{"formula": "monoclinic HfO2", "sg": "P21/c", "case": "vacancy of O next to interstitial H, charge -2, at a 4-fold site of O, C1 symmetry, local vibrational mode: the 2nd highest of 3", "xc": "r²SCAN", "H→D isotope shift of the defect's harmonic vibrational frequency [cm-1]": -332.9, "ν(H)/ν(D) (harmonic, H → D at the defect)": 1.377, "change in harmonic vibrational frequency on ¹⁸O labelling of one ¹⁶O lying 2.23 Å from the H of the defect [cm-1]": -1.5}
{"formula": "alpha-gallium nitride", "case": "H_i–B_Ga pair, charge +1, Cs symmetry, local vibrational mode: the 7th highest of 13", "xc": "r²SCAN", "remark": "may lie within the host's longitudinal optical band", "change in harmonic wavenumber when the defect's boron-11 atom is replaced by boron-10 [cm-1]": 20.0}
{"formula": "diamond cubic silicon", "case": "O_i–C_Si pair, charge 0, Cs symmetry, local vibrational mode: the 3rd highest of 5", "xc": "r²SCAN", "Δω_harm (¹²C→¹³C at defect C) [cm-1]": -14.2, "²⁸Si→³⁰Si isotope shift of the harmonic frequency for one Si atom 1.61 Å from the defect's O [cm-1]": -2.7}
{"formula": "zincblende indium phosphide", "sg": "F-43m", "case": "H_i–Be_In pair, charge 0, C3v symmetry, local vibrational mode: the highest of 7 found about its light atoms, mainly a stretch of P-H", "xc": "r²SCAN", "remark": "further local modes may be missing", "H→D isotope shift of the defect's harmonic vibrational frequency [cm-1]": -656.4, "ν(H)/ν(D) (harmonic, H → D at the defect)": 1.393}
{"formula": "Si2N2O", "sg": "Cmc21", "case": "B on Si's site next to interstitial H, charge 0, C1 symmetry, local vibrational mode: the 2nd highest of 2, in a phonon gap", "xc": "r²SCAN", "remark": "its lab check passed, but had no case like this", "change in harmonic vibrational frequency on ¹⁸O labelling of one ¹⁶O lying 0.96 Å from the H of the defect [cm-1]": -19.2}
{"formula": "monoclinic ZrO2", "sg": "P21/c", "case": "interstitial C, charge +4, C1 symmetry, local vibrational mode: the 2nd highest of 4", "xc": "r²SCAN", "remark": "its lab check passed, but had no case like this; the structure may be metastable in r2SCAN", "Δω_harm (¹²C→¹³C at defect C) [cm-1]": -39.8, "change in harmonic vibrational frequency on ¹⁸O labelling of one ¹⁶O lying 1.29 Å from the C of the defect [cm-1]": -12.4}
{"formula": "HZO (HfZrO4)", "sg": "Pc", "case": "H_i–Si_Hf pair, polar orthorhombic phase, Hf and Zr in alternate (001) planes, charge +1, C1 symmetry, local vibrational mode: the highest of 2, mainly a stretch of O-H", "xc": "r²SCAN", "remark": "the structure may be metastable in r2SCAN", "H→D isotope shift of the defect's harmonic vibrational frequency [cm-1]": -959.7, "ν(H)/ν(D) (harmonic, H → D at the defect)": 1.375, "change in harmonic vibrational frequency on ¹⁸O labelling of one ¹⁶O lying 0.98 Å from the H of the defect [cm-1]": -10.9}
{"formula": "beta-silicon nitride", "case": "Hf_Si–B_Si pair, charge -1, C1 but nearly Cs symmetry, local vibrational mode: the 2nd highest of 3, in a phonon gap", "xc": "r²SCAN", "remark": "its lab check passed, but had no case like this", "change in harmonic wavenumber when the defect's boron-11 atom is replaced by boron-10 [cm-1]": 8.2}
{"formula": "alpha-alumina", "case": "Mg_Al–C_O pair, charge +1, C1 symmetry, local vibrational mode: the only one", "xc": "r²SCAN", "remark": "its lab check passed, but had no case like this; may lie within the host's longitudinal optical band", "Δω_harm (¹²C→¹³C at defect C) [cm-1]": -18.9}
{"formula": "α-quartz silica", "sg": "P3_221", "case": "K_i–C_Si pair, charge 0, C1 symmetry, local vibrational mode: the 3rd highest of 3, in a phonon gap", "xc": "r²SCAN", "remark": "its lab check passed, but had no case like this; may lie within the host's longitudinal optical band", "Δω_harm (¹²C→¹³C at defect C) [cm-1]": -4.3}
{"formula": "rutile titanium dioxide", "sg": "P4_2/mnm", "case": "H_i–v_O pair, charge +1, C2v symmetry, local vibrational mode: the highest of 2", "xc": "r²SCAN", "remark": "the perfect host has unstable modes in r2SCAN; the H fills the vacancy", "H→D isotope shift of the defect's harmonic vibrational frequency [cm-1]": -292.8, "ν(H)/ν(D) (harmonic, H → D at the defect)": 1.334}
{"formula": "zincblende gallium arsenide", "sg": "F-43m", "case": "H_i–Si_As pair, charge 0, nearly C3v symmetry, local vibrational mode: the highest of 6, mainly a stretch of Si-H", "xc": "r²SCAN", "remark": "rough, as the stretch pulls hard on its neighbours", "H→D isotope shift of the defect's harmonic vibrational frequency [cm-1]": -631.3, "ν(H)/ν(D) (harmonic, H → D at the defect)": 1.403}
{"formula": "4H-silicon carbide", "case": "Mg_Si–Mg_Si pair, 4H polytype, charge -1, C1 but nearly Cs symmetry, local vibrational mode: the 2nd highest of 3, mostly of atoms other than the defect's Mg, in a phonon gap", "xc": "r²SCAN", "remark": "its lab check passed, but had no case like this; the ground state's spin is unsure; a nearby empty level may soften the modes too much", "Δω_harm (²⁴Mg → ²⁶Mg at the defect Mg) [cm-1]": -1.3, "Δν_harm (¹²C→¹³C, one C at 2.09 Å from defect Mg) [cm-1]": -16.6}
{"formula": "wurtzite aluminum nitride", "sg": "P6_3mc", "case": "N_i–Hf_Al pair, charge -2, Cs symmetry, local vibrational mode: the highest of 3", "xc": "r²SCAN", "isotopic shift in harmonic frequency on replacing the defect's ¹⁴N with ¹⁵N [cm-1]": -3.5, "harmonic isotopic shift on substituting ¹⁵N for ¹⁴N at a site 2.28 Å from the defect's N [cm-1]": -27.0}
{"formula": "β-gallium oxide", "sg": "C2/m", "case": "H_i–C_O pair, charge +3, at a 3-fold site of O, C1 but nearly Cs symmetry, local vibrational mode: the 2nd highest of 5, a bend or wag of H across its bond to C", "xc": "r²SCAN", "H→D isotope shift of the defect's harmonic vibrational frequency [cm-1]": -292.3, "ν(H)/ν(D) (harmonic, H → D at the defect)": 1.275, "Δω_harm (¹²C→¹³C at defect C) [cm-1]": -7.6}
{"formula": "rocksalt magnesium oxide", "case": "Na_Mg–N_O pair, charge +3, C1 symmetry, local vibrational mode: the highest of 3", "xc": "r²SCAN", "remark": "its lab check passed, but had no case like this", "isotopic shift in harmonic frequency on replacing the defect's ¹⁴N with ¹⁵N [cm-1]": -19.1}
{"formula": "diamond (carbon)", "case": "H_i–Be_C pair, charge -1, Cs symmetry, local vibrational mode: the 3rd highest of 3", "xc": "r²SCAN", "H→D isotope shift of the defect's harmonic vibrational frequency [cm-1]": -11.8, "ν(H)/ν(D) (harmonic, H → D at the defect)": 1.008}
{"formula": "2H-molybdenum disulfide", "case": "H_i–C_S pair, 2H polytype, at the measured lattice, charge -1, C3v symmetry, local vibrational mode: the 2nd highest of 5, a bend or wag of H across its bond to C, 2-fold degenerate", "xc": "r²SCAN", "Δω_harm (¹²C→¹³C at defect C) [cm-1]": -3.5}
{"formula": "zincblende SiGe", "sg": "F-43m", "case": "B_i, an ordered alloy, charge +1, C3v symmetry, local vibrational mode: the 2nd highest of 3 found about its light atoms, mostly of atoms other than the defect's B, in a phonon gap", "xc": "r²SCAN", "remark": "its lab check passed, but had no case like this; the structure may be metastable in r2SCAN; further local modes may be missing", "change in harmonic wavenumber when the defect's boron-11 atom is replaced by boron-10 [cm-1]": 0.7, "²⁸Si→³⁰Si isotope shift of the harmonic frequency for one Si atom 2.02 Å from the defect's B [cm-1]": -5.0}
{"formula": "cuprite cuprous oxide", "case": "N_O–N_O pair, charge -1, D2d symmetry, local vibrational mode: the highest of 3, 2-fold degenerate", "xc": "r²SCAN", "remark": "its lab check passed, but had no case like this; a nearby empty level may soften the modes too much", "¹⁴N → ¹⁵N isotope shift of the harmonic frequency with both defect N atoms substituted [cm-1]": -18.4}
{"formula": "bixbyite indium oxide", "sg": "Ia-3", "case": "H_i–v_O pair, charge +1, C1 symmetry, local vibrational mode: the highest of 3", "xc": "r²SCAN", "remark": "the H fills the vacancy", "H→D isotope shift of the defect's harmonic vibrational frequency [cm-1]": -293.0, "ν(H)/ν(D) (harmonic, H → D at the defect)": 1.380}
{"formula": "wurtzite zinc oxide", "sg": "P6_3mc", "case": "O_i, charge 0, C1 but nearly Cs symmetry, local vibrational mode: the highest of 4, mainly a stretch of O-O", "xc": "r²SCAN", "remark": "its lab check passed, but had no case like this", "harmonic ¹⁶O → ¹⁸O isotope shift for the defect O atom [cm-1]": -25.7, "harmonic mode shift Δν upon ¹⁸O labeling of one ¹⁶O site 1.47 Å away from the defect O [cm-1]": -26.5}
{"formula": "IGZO (InGaZnO4)", "sg": "P2/m", "case": "v_O–N_O pair, Ga and Zn ordered in rows, charge -1, C1 symmetry, local vibrational mode: the only one, mainly a stretch of Ga-N", "xc": "r²SCAN", "remark": "its lab check passed, but had no case like this", "isotopic shift in harmonic frequency on replacing the defect's ¹⁴N with ¹⁵N [cm-1]": -21.0}
{"formula": "diamond-cubic Ge", "sg": "Fd-3m", "case": "N on Ge's site next to Si on Ge's site, at the measured lattice, charge +1, C3v symmetry, local vibrational mode: the 4th highest of 4, shared by the defect's N and Si", "xc": "r²SCAN", "Δω_harm (²⁸Si→³⁰Si at defect Si) [cm-1]": -5.0, "isotopic shift in harmonic frequency on replacing the defect's ¹⁴N with ¹⁵N [cm-1]": -1.5}